{"compound": "TbFe3B4O12", "space_group": "C2", "method": "PBE+U", "volume [Å³/atom]": 10.3}
{"compound": "chalcopyrite BeSiAs2", "space_group": "I-42d", "method": "MS2", "volume [Å³/atom]": 18.9}
{"compound": "Pb3S2Se", "space_group": "I4/mmm", "method": "LDA", "volume [Å³/atom]": 26.4}
{"compound": "MgZn2O3", "space_group": "Cc", "method": "PBEsol", "volume [Å³/atom]": 11.8}